Relaxed structures from a DFT study of Cu on Zn's site at the Se core of the 30° Shockley partial in ZnSe (F-43m)

They can include metastable forms and reference structures, such as a clean host or a free molecule. Learned potentials proposed many of the starting structures, and made any amorphous part.

The defect in the dipole's cell (CuSe288Zn287, charge -1), relaxed in r2SCAN:
576
Lattice="21.4935 -19.6491 0.9503 20.2659 19.6491 -1.1305 0 0 16.0278" pbc="T T T"
Se 11.005 9.371 -0.536
Zn 27.239 10.267 -0.522
Se 27.237 12.689 -0.484
Se 15.687 6.111 -0.377
Zn 24.954 6.98 -0.412
Se 17.986 9.384 -0.379
Se 24.938 9.416 -0.43
Zn 13.323 10.17 -0.437
Zn 20.298 10.21 -0.376
Se 13.354 12.653 -0.436
Se 20.313 12.663 -0.355
Zn 15.683 13.456 -0.364
Zn 22.631 13.505 -0.386
Zn 22.72 3.689 -0.267
Se 22.664 6.134 -0.35
Zn 17.993 6.924 -0.345
Se 22.666 15.948 -0.319
Zn 18.076 16.757 -0.271
Se 25.248 -0.424 -0.067
Zn 20.608 0.408 -0.082
Zn 27.49 0.466 -0.092
Zn 13.685 0.392 -0.034
Se 16.164 -3.693 0.148
Se 23.12 -3.683 0.095
Zn 18.448 -2.865 0.085
Zn 25.427 -2.884 0.123
Se 27.864 -6.948 0.248
Se 30.203 -3.628 0.231
Se 13.92 -6.969 0.33
Zn 30.186 -6.139 0.324
Zn 11.543 -2.857 0.292
Zn 9.292 -6.142 0.54
Se 9.273 -3.734 0.61
Zn 32.554 -2.92 0.572
Se 37.229 -3.724 0.659
Zn 4.728 -2.837 0.749
Se 39.686 -0.43 0.804
Se 4.808 -0.399 0.861
Se 32.767 -0.419 0.852
Zn 37.413 0.413 0.855
Zn 2.549 0.432 0.952
Zn 9.412 0.342 1.074
Se 37.579 2.861 1.056
Zn 5.143 3.654 1.233
Zn 33.082 3.796 1.2
Se 33.067 6.21 1.269
Zn 30.742 0.67 1.402
Se 9.783 2.773 1.41
Zn 7.545 6.877 1.44
Se 30.753 3.035 1.451
Se 12.157 6.034 1.54
Zn 28.411 7.036 1.458
Se 28.409 9.456 1.469
Zn 26.084 13.517 1.533
Zn 12.107 3.504 1.578
Se 26.132 6.161 1.588
Zn 14.457 6.87 1.613
Se 14.491 9.356 1.572
Se 21.465 9.395 1.625
Zn 16.805 10.176 1.622
Zn 23.77 10.232 1.581
Se 16.837 12.645 1.639
Se 23.772 12.67 1.608
Se 16.954 2.85 1.727
Se 23.899 2.858 1.745
Zn 19.243 3.668 1.747
Zn 26.158 3.728 1.662
Se 19.185 6.122 1.664
Zn 21.483 6.947 1.652
Zn 19.16 13.475 1.654
Se 19.21 15.932 1.724
Zn 21.542 16.78 1.699
Se 21.788 -0.42 1.937
Se 28.709 -0.408 1.937
Zn 17.139 0.4 1.917
Zn 24.063 0.415 1.919
Se 14.878 -0.425 1.974
Se 24.246 -16.767 2.1
Zn 19.643 -15.948 2.131
Se 19.631 -3.684 2.098
Se 26.64 -3.675 2.147
Zn 14.968 -2.863 2.14
Zn 21.928 -2.872 2.086
Se 19.704 -13.496 2.206
Se 26.67 -13.509 2.223
Zn 22.036 -12.679 2.189
Se 22.045 -10.218 2.21
Zn 17.418 -9.39 2.248
Zn 24.372 -9.416 2.228
Se 17.386 -6.949 2.228
Se 24.357 -6.946 2.192
Zn 26.677 -6.155 2.237
Zn 19.691 -6.133 2.18
Zn 28.961 -2.899 2.192
Zn 15.126 -12.642 2.29
Se 29.018 -10.26 2.315
Se 15.106 -10.212 2.326
Se 31.353 -6.954 2.347
Zn 12.749 -6.129 2.334
Se 12.702 -3.716 2.29
Zn 31.335 -9.454 2.405
Zn 10.46 -9.382 2.48
Se 10.447 -6.965 2.528
Zn 33.687 -6.188 2.512
Se 33.733 -3.701 2.577
Zn 8.129 -2.81 2.616
Se 5.824 -3.711 2.734
Zn 36.087 -2.908 2.665
Se 36.231 -0.438 2.844
Zn 40.861 0.417 2.818
Se 1.376 -0.415 2.946
Zn 6.023 0.428 2.873
Zn 33.99 0.461 2.877
Se 8.216 -0.468 2.967
Zn 36.478 3.715 3.072
Se 6.305 2.853 3.188
Se 34.149 2.888 3.182
Zn 31.912 7.029 3.29
Cu 8.662 3.53 3.405
Se 8.671 5.998 3.41
Se 29.591 6.236 3.448
Zn 29.553 3.83 3.47
Zn 10.941 6.857 3.512
Se 11.005 9.368 3.465
Zn 27.239 10.266 3.485
Se 27.237 12.689 3.522
Se 13.421 2.803 3.63
Se 15.683 6.103 3.624
Zn 24.954 6.979 3.595
Se 17.985 9.381 3.628
Se 24.938 9.415 3.577
Zn 13.319 10.169 3.564
Zn 20.296 10.208 3.63
Se 13.354 12.654 3.569
Zn 15.683 13.456 3.641
Zn 22.631 13.503 3.621
Se 27.335 2.891 3.67
Zn 15.704 3.633 3.7
Zn 22.72 3.688 3.741
Se 22.664 6.133 3.658
Zn 17.988 6.919 3.659
Se 20.313 12.661 3.652
Se 22.667 15.947 3.691
Zn 18.075 16.758 3.735
Se 20.439 2.854 3.764
Se 11.436 -0.509 3.867
Se 18.325 -0.417 3.939
Se 25.249 -0.424 3.94
Zn 20.602 0.406 3.924
Zn 27.491 0.466 3.915
Zn 13.637 0.341 3.977
Se 20.765 -16.779 4.126
Zn 23.114 -15.957 4.11
Se 23.121 -3.684 4.103
Zn 18.441 -2.864 4.091
Zn 25.428 -2.885 4.13
Se 23.177 -13.493 4.187
Zn 18.571 -12.667 4.218
Zn 25.525 -12.699 4.219
Se 18.57 -10.219 4.245
Se 25.532 -10.22 4.236
Zn 20.889 -9.404 4.214
Se 20.865 -6.949 4.186
Zn 16.212 -6.123 4.232
Zn 23.178 -6.145 4.188
Se 16.155 -3.686 4.151
Se 30.203 -3.626 4.239
Se 16.248 -13.493 4.281
Zn 13.944 -9.387 4.338
Zn 27.867 -9.431 4.301
Se 13.916 -6.962 4.331
Se 27.864 -6.94 4.255
Zn 30.187 -6.136 4.331
Zn 11.556 -2.832 4.334
Se 11.628 -10.2 4.466
Zn 9.287 -6.123 4.551
Se 9.267 -3.721 4.605
Zn 32.555 -2.918 4.579
Se 37.23 -3.724 4.665
Zn 4.729 -2.841 4.758
Se 39.686 -0.43 4.81
Se 4.806 -0.402 4.877
Se 32.767 -0.418 4.859
Zn 37.413 0.413 4.861
Zn 2.548 0.431 4.964
Se 37.58 2.861 5.064
Zn 5.137 3.657 5.137
Zn 33.082 3.797 5.207
Se 33.067 6.21 5.276
Zn 7.535 6.897 5.338
Zn 30.742 0.67 5.409
Se 9.89 2.776 5.407
Se 30.753 3.035 5.458
Se 12.178 6.081 5.532
Zn 28.411 7.035 5.465
Se 28.408 9.454 5.476
Zn 26.094 13.525 5.538
Zn 12.165 3.582 5.593
Se 26.132 6.161 5.595
Zn 14.48 6.891 5.613
Se 14.497 9.371 5.577
Se 21.467 9.398 5.632
Zn 16.812 10.184 5.627
Zn 23.773 10.237 5.587
Se 16.839 12.65 5.645
Se 23.779 12.677 5.615
Se 16.948 2.851 5.727
Zn 26.159 3.728 5.669
Se 19.183 6.123 5.67
Zn 21.483 6.949 5.659
Zn 19.161 13.477 5.66
Se 19.208 15.933 5.73
Zn 21.539 16.78 5.705
Zn 10.266 0.351 5.758
Se 23.9 2.858 5.752
Zn 19.239 3.668 5.751
Se 21.788 -0.42 5.942
Se 28.709 -0.408 5.944
Zn 17.14 0.403 5.929
Zn 24.063 0.414 5.924
Se 14.879 -0.428 5.988
Se 24.242 -16.768 6.112
Zn 19.645 -15.948 6.138
Se 19.63 -3.684 6.102
Zn 21.927 -2.872 6.091
Se 19.705 -13.496 6.213
Se 26.664 -13.509 6.223
Zn 22.037 -12.68 6.193
Se 22.046 -10.218 6.217
Zn 24.373 -9.417 6.234
Se 17.386 -6.949 6.232
Se 24.357 -6.947 6.2
Zn 26.678 -6.157 6.247
Zn 19.69 -6.133 6.185
Se 26.64 -3.676 6.156
Zn 14.978 -2.863 6.156
Zn 28.961 -2.899 6.2
Zn 15.126 -12.64 6.296
Se 15.105 -10.211 6.331
Se 29.016 -10.25 6.317
Zn 17.418 -9.389 6.253
Zn 12.753 -6.146 6.348
Se 12.715 -3.732 6.305
Zn 31.337 -9.457 6.4
Se 31.353 -6.955 6.354
Zn 10.46 -9.386 6.486
Se 10.447 -6.969 6.53
Zn 33.687 -6.189 6.517
Se 33.733 -3.702 6.584
Zn 8.169 -2.842 6.641
Se 5.846 -3.696 6.741
Zn 36.088 -2.908 6.672
Zn 40.855 0.418 6.825
Se 8.217 -0.432 6.899
Se 36.232 -0.438 6.852
Zn 5.989 0.454 6.869
Zn 33.991 0.461 6.885
Se 1.368 -0.414 6.954
Zn 36.478 3.716 7.079
Se 6.28 2.889 7.18
Se 34.149 2.887 7.189
Zn 8.703 3.602 7.335
Zn 31.911 7.029 7.298
Se 8.663 6.097 7.393
Zn 29.553 3.83 7.477
Se 29.591 6.236 7.455
Zn 10.993 6.867 7.518
Se 11.005 9.37 7.474
Zn 27.239 10.267 7.492
Se 27.238 12.691 7.529
Se 13.452 2.828 7.643
Se 15.688 6.111 7.633
Zn 24.954 6.98 7.602
Se 17.987 9.384 7.635
Se 24.938 9.416 7.584
Zn 13.324 10.17 7.572
Zn 20.298 10.21 7.637
Se 13.354 12.653 7.577
Zn 15.683 13.456 7.649
Zn 22.632 13.504 7.627
Se 27.334 2.891 7.678
Zn 15.743 3.646 7.717
Zn 22.72 3.689 7.746
Se 22.665 6.134 7.664
Zn 17.994 6.924 7.667
Se 20.314 12.663 7.659
Se 22.667 15.949 7.695
Zn 18.075 16.757 7.743
Se 20.439 2.855 7.768
Se 11.452 -0.465 7.933
Se 18.332 -0.419 7.945
Se 25.248 -0.423 7.946
Zn 20.607 0.408 7.931
Zn 27.49 0.466 7.922
Zn 13.687 0.393 7.983
Se 20.765 -16.778 8.136
Zn 23.112 -15.953 8.116
Se 23.12 -3.683 8.109
Zn 18.448 -2.865 8.098
Zn 25.427 -2.884 8.137
Se 23.177 -13.491 8.196
Zn 18.57 -12.666 8.223
Zn 25.525 -12.701 8.218
Se 25.531 -10.224 8.244
Zn 20.887 -9.404 8.219
Se 20.863 -6.948 8.192
Zn 16.216 -6.129 8.239
Zn 23.176 -6.144 8.194
Se 16.164 -3.693 8.16
Se 30.203 -3.629 8.246
Se 16.247 -13.493 8.288
Se 18.569 -10.218 8.251
Zn 13.946 -9.393 8.347
Zn 27.866 -9.441 8.311
Se 13.921 -6.969 8.343
Se 27.864 -6.948 8.265
Zn 30.186 -6.139 8.337
Zn 11.545 -2.854 8.304
Se 11.628 -10.2 8.474
Zn 9.292 -6.14 8.554
Se 9.273 -3.73 8.624
Zn 32.554 -2.92 8.585
Se 37.229 -3.724 8.673
Zn 4.73 -2.843 8.759
Se 39.685 -0.43 8.819
Se 4.807 -0.399 8.868
Se 32.766 -0.42 8.866
Zn 37.412 0.412 8.87
Zn 2.545 0.43 8.965
Zn 9.392 0.286 9.055
Se 37.578 2.861 9.071
Zn 5.137 3.668 9.191
Zn 33.082 3.796 9.214
Se 33.067 6.209 9.282
Zn 30.741 0.669 9.416
Se 9.818 2.761 9.384
Zn 7.527 6.88 9.403
Se 30.753 3.034 9.464
Se 12.163 6.039 9.547
Zn 28.411 7.037 9.472
Se 28.409 9.456 9.482
Zn 26.087 13.519 9.547
Zn 12.168 3.524 9.602
Se 26.132 6.162 9.602
Zn 14.471 6.874 9.623
Se 14.49 9.357 9.584
Se 21.466 9.396 9.639
Zn 16.807 10.177 9.635
Zn 23.772 10.234 9.594
Se 23.774 12.673 9.622
Se 16.959 2.848 9.741
Zn 26.159 3.729 9.676
Se 19.186 6.122 9.678
Zn 21.485 6.948 9.666
Se 16.837 12.645 9.652
Zn 19.16 13.475 9.668
Se 19.21 15.932 9.737
Zn 21.542 16.779 9.713
Se 23.9 2.859 9.759
Zn 19.248 3.668 9.761
Se 21.789 -0.42 9.95
Zn 17.144 0.399 9.931
Zn 24.064 0.415 9.932
Se 14.882 -0.428 9.988
Se 28.709 -0.409 9.951
Se 24.253 -16.767 10.116
Zn 19.642 -15.947 10.146
Se 19.631 -3.684 10.111
Zn 21.928 -2.872 10.099
Se 19.703 -13.495 10.22
Se 26.661 -13.507 10.236
Zn 22.034 -12.677 10.2
Se 22.043 -10.217 10.224
Zn 24.37 -9.416 10.239
Se 17.386 -6.949 10.241
Se 24.356 -6.947 10.206
Zn 19.691 -6.133 10.193
Se 26.639 -3.675 10.162
Zn 14.972 -2.867 10.153
Zn 28.961 -2.9 10.206
Zn 15.126 -12.642 10.304
Se 29.018 -10.267 10.33
Se 15.106 -10.213 10.34
Zn 17.418 -9.39 10.261
Zn 26.676 -6.155 10.252
Zn 12.751 -6.131 10.348
Se 12.705 -3.717 10.301
Zn 31.337 -9.459 10.412
Se 31.352 -6.959 10.361
Zn 10.461 -9.382 10.493
Se 10.447 -6.964 10.541
Zn 33.686 -6.191 10.525
Se 33.732 -3.704 10.591
Zn 8.136 -2.819 10.638
Se 5.828 -3.706 10.748
Zn 36.086 -2.909 10.679
Zn 40.86 0.417 10.832
Se 36.23 -0.439 10.858
Zn 6.018 0.373 10.88
Zn 33.989 0.461 10.892
Se 8.227 -0.463 10.987
Se 1.377 -0.413 10.96
Zn 36.476 3.715 11.086
Se 6.263 2.843 11.207
Se 34.148 2.887 11.196
Zn 31.912 7.028 11.304
Zn 8.67 3.495 11.4
Se 8.67 6.03 11.421
Zn 29.553 3.83 11.484
Se 29.591 6.236 11.462
Zn 10.986 6.86 11.53
Se 11.002 9.361 11.48
Zn 27.239 10.267 11.499
Se 27.238 12.69 11.536
Se 13.436 2.797 11.649
Se 15.686 6.103 11.639
Zn 24.955 6.98 11.609
Se 17.986 9.381 11.642
Se 24.939 9.416 11.591
Zn 13.322 10.166 11.579
Zn 20.298 10.209 11.644
Se 13.352 12.649 11.583
Zn 22.632 13.503 11.635
Se 27.334 2.891 11.684
Zn 15.723 3.635 11.717
Se 22.665 6.134 11.672
Zn 17.992 6.92 11.673
Se 20.313 12.662 11.666
Zn 15.682 13.454 11.655
Se 22.667 15.948 11.705
Zn 18.074 16.757 11.749
Se 20.442 2.854 11.778
Zn 22.722 3.689 11.755
Se 11.441 -0.511 11.879
Zn 20.605 0.407 11.938
Zn 27.491 0.466 11.929
Se 18.329 -0.419 11.953
Se 25.249 -0.424 11.953
Zn 13.648 0.326 11.995
Se 20.769 -16.778 12.14
Zn 23.114 -15.953 12.123
Se 23.121 -3.684 12.116
Zn 18.444 -2.865 12.105
Zn 25.427 -2.884 12.144
Se 23.174 -13.491 12.201
Zn 18.57 -12.666 12.232
Zn 25.515 -12.693 12.234
Se 25.529 -10.219 12.249
Zn 20.887 -9.403 12.228
Se 20.864 -6.948 12.2
Zn 16.213 -6.125 12.246
Zn 23.176 -6.145 12.201
Se 16.157 -3.688 12.165
Se 16.247 -13.493 12.295
Se 18.569 -10.219 12.259
Zn 27.863 -9.434 12.316
Se 13.917 -6.963 12.345
Se 27.863 -6.945 12.269
Zn 30.186 -6.139 12.346
Se 30.203 -3.629 12.253
Zn 11.562 -2.841 12.345
Zn 13.945 -9.389 12.352
Se 11.629 -10.201 12.479
Zn 9.288 -6.125 12.565
Se 9.271 -3.721 12.625
Zn 32.554 -2.921 12.593
Se 37.228 -3.726 12.679
Zn 4.729 -2.844 12.774
Se 39.685 -0.43 12.823
Se 4.809 -0.4 12.895
Se 32.766 -0.42 12.874
Zn 37.412 0.412 12.875
Zn 2.546 0.428 12.979
Se 37.579 2.861 13.077
Zn 5.124 3.673 13.208
Zn 33.081 3.796 13.222
Se 33.066 6.21 13.29
Zn 30.741 0.67 13.423
Zn 7.521 6.895 13.4
Se 9.897 2.768 13.453
Se 30.752 3.034 13.472
Zn 28.411 7.035 13.479
Se 28.408 9.454 13.489
Zn 12.202 3.595 13.608
Se 12.181 6.084 13.557
Se 26.132 6.161 13.608
Zn 14.491 6.893 13.632
Se 14.497 9.371 13.592
Se 21.467 9.398 13.646
Zn 16.813 10.184 13.642
Zn 23.773 10.238 13.601
Se 23.779 12.678 13.629
Zn 26.094 13.525 13.553
Se 16.953 2.85 13.744
Zn 26.159 3.728 13.683
Se 19.184 6.123 13.685
Zn 21.484 6.949 13.673
Se 16.839 12.65 13.659
Zn 19.161 13.477 13.675
Se 19.208 15.933 13.744
Zn 21.538 16.781 13.721
Zn 10.267 0.286 13.787
Se 23.9 2.858 13.767
Zn 19.243 3.668 13.766
Zn 17.145 0.402 13.943
Zn 24.063 0.415 13.939
Se 14.885 -0.432 14.004
Se 21.789 -0.42 13.956
Se 28.709 -0.408 13.958
Se 24.246 -16.767 14.125
Se 19.63 -3.684 14.117
Zn 21.927 -2.872 14.106
Zn 19.644 -15.947 14.151
Se 19.704 -13.495 14.227
Se 26.658 -13.502 14.239
Zn 22.035 -12.677 14.211
Se 22.044 -10.217 14.231
Se 17.386 -6.949 14.247
Se 24.356 -6.947 14.214
Zn 19.69 -6.133 14.2
Se 26.639 -3.676 14.169
Zn 14.981 -2.867 14.171
Zn 28.961 -2.9 14.213
Zn 15.125 -12.64 14.31
Se 29.016 -10.258 14.329
Se 15.105 -10.211 14.346
Zn 17.417 -9.39 14.268
Zn 24.371 -9.416 14.251
Zn 26.677 -6.157 14.261
Se 12.717 -3.733 14.319
Zn 31.339 -9.46 14.423
Se 31.353 -6.96 14.368
Zn 12.754 -6.147 14.362
Zn 10.461 -9.387 14.499
Se 10.448 -6.971 14.543
Zn 33.687 -6.191 14.533
Se 33.732 -3.704 14.598
Zn 36.087 -2.909 14.686
Zn 8.166 -2.842 14.662
Se 5.844 -3.696 14.757
Zn 40.855 0.418 14.838
Se 8.217 -0.435 14.932
Se 36.231 -0.439 14.865
Zn 5.99 0.456 14.898
Zn 33.991 0.461 14.899
Se 1.369 -0.413 14.967
Zn 36.478 3.716 15.093
Se 6.278 2.89 15.213
Se 34.149 2.887 15.203
Zn 31.911 7.029 15.312
Zn 8.704 3.6 15.427
Se 8.662 6.097 15.423
Zn 29.553 3.83 15.491
Se 29.591 6.236 15.469
Zn 10.991 6.868 15.556
Se 13.445 2.829 15.655
Se 27.335 2.89 15.692
Zn 15.737 3.646 15.73
Se 20.439 2.855 15.784
Se 11.451 -0.467 15.954
Se 18.333 -0.419 15.96
Se 20.764 -16.778 16.146
Zn 23.111 -15.952 16.136
Se 23.177 -13.49 16.209
Zn 18.57 -12.666 16.239
Zn 20.888 -9.403 16.236
Se 20.863 -6.948 16.207
Zn 23.176 -6.144 16.209
Se 16.247 -13.492 16.302
Zn 25.525 -12.699 16.254
Se 18.569 -10.218 16.266
Se 25.532 -10.222 16.257
Zn 27.868 -9.442 16.331
Zn 16.216 -6.129 16.254
Zn 13.945 -9.393 16.361
Se 11.628 -10.201 16.488
